Simulation summary

- KNaSmNbO5 [P4/nmm]: r2SCAN meta-GGA highest spin moment of any atom 4.882 Bohr magnetons
- AgCuF6 [R-3], Au substituting for Cu, 1 in 4: r2SCAN meta-GGA (remark: doubtful: two programs disagree under PBEsol) highest spin moment of any atom 1.027 Bohr magnetons
- CsMnBiCl6 [No. 149], neutral vacancy on the chlorine sublattice (V_Cl), 27-atom simulation cell: r2SCAN meta-GGA highest spin moment of any atom 4.558 Bohr magnetons
- fergusonite YNbO4 [C2/c], Mo substituting for Y, 1 in 4: r2SCAN+rVV10 (remark: doubtful: differences from other cells or methods may come from unequal k-meshes, smearings or other settings) highest spin moment of any atom 1.883 Bohr magnetons
- Rb2LaNb2O7Cl [No. 123], nitrogen dopant on an oxygen site (N_O) (6-fold site), with 14.3% nitrogen: B3LYP (remark: doubtful: differences from other cells or methods may come from unequal k-meshes, smearings or other settings) highest spin moment of any atom 0.821 Bohr magnetons
- A-Gd2O3: DFT (PBEsol) highest spin moment of any atom 6.778 Bohr magnetons
- Fe5Co7 [P3m1]: TASK (remark: doubtful: the result may owe much to the strain of another method's geometry) highest spin moment of any atom 2.768 Bohr magnetons
- Sc5Cu5O13 [No. 1]: DFT-LDA highest spin moment of any atom 0.033 Bohr magnetons
- Ba3NiGe2O8 [No. 164]: DFT (PBEsol) highest spin moment of any atom 1.599 Bohr magnetons
- Ti4RhCo [No. 123]: optPBE-vdW (remark: doubtful: the run may have ended in a false, metastable or unconverged electronic or spin state) highest spin moment of any atom 0.001 Bohr magnetons
- CuMoO4 [No. 63], (110)-oriented surface, 4.8 Å thick film: HSE06 hybrid DFT (remark: doubtful) highest spin moment of any atom 0.754 Bohr magnetons
- PtPd2Ni5 [Pmm2], neutral Ni vacancy (site 4 of 5), 32-atom cell: r2SCAN meta-GGA highest spin moment of any atom 0.974 Bohr magnetons